formula, system, theory, remark, result
wurtzite-structured GaN(0001) thin film with tungsten-terminated WN(0001) top and bottom electrodes shorted together, "8 cation planes thick, NiAs-type WN strained to fit the film, single domain, at the interface that the polarization points away from", r2SCAN+rVV10, not checked against measurements; an interface reacted, areal density of contacts from the film's N to the electrode's W 26.6 per nm²; shortest length of contacts from the film's N to the electrode's W 2.16 Å; mean length of contacts from the film's N to the electrode's W 2.41 Å; areal density of contacts from the film's Ga to the electrode's W 22.8 per nm²; shortest length of contacts from the film's Ga to the electrode's W 2.82 Å; mean length of contacts from the film's Ga to the electrode's W 3.02 Å
a shorted capacitor of wurtzite AlN (0001) between W-ended WN(0001) electrodes, "8 cation planes thick, NiAs-type WN strained to fit the film, abrupt single-domain model, at the interface that the polarization points away from", r2SCAN+rVV10, not checked against measurements, areal density of contacts from the film's N to the electrode's W 20.6 per nm²; shortest length of contacts from the film's N to the electrode's W 2.18 Å; mean length of contacts from the film's N to the electrode's W 2.35 Å; areal density of contacts from the film's Al to the electrode's W 30.9 per nm²; shortest length of contacts from the film's Al to the electrode's W 2.73 Å; mean length of contacts from the film's Al to the electrode's W 3.08 Å
"MFM capacitor at V = 0 (film: Pca21 Hf0.5Zr0.5O2 (001), both electrodes: W (110))", "8 cation planes thick, ordered alloy, bcc W strained to fit the film, abrupt single-domain model, polarization counted from cubic fluorite, with 1/2 N added for each outermost cation at its top interface, polarized toward the top interface, at the interface that the polarization points toward", r2SCAN+rVV10, not checked against measurements, areal density of contacts from the film's N to the electrode's W 11.4 per nm²; shortest length of contacts from the film's N to the electrode's W 2.00 Å; mean length of contacts from the film's N to the electrode's W 2.11 Å; areal density of contacts from the film's O to the electrode's W 8.8 per nm²; shortest length of contacts from the film's O to the electrode's W 2.06 Å; mean length of contacts from the film's O to the electrode's W 2.15 Å
a shorted capacitor of wurtzite Al0.67Sc0.33N (0001) between W(110) electrodes, "8 cation planes thick, ordered alloy with zigzag chains of the rarer cation, bcc W strained to fit the film, abrupt single-domain model, at the interface that the polarization points toward", r2SCAN+rVV10, not checked against measurements, areal density of contacts from the film's N to the electrode's W 1.2 per nm²; shortest length of contacts from the film's N to the electrode's W 2.72 Å; mean length of contacts from the film's N to the electrode's W 2.72 Å; areal density of contacts from the film's Al to the electrode's W 19.3 per nm²; shortest length of contacts from the film's Al to the electrode's W 2.76 Å; mean length of contacts from the film's Al to the electrode's W 3.04 Å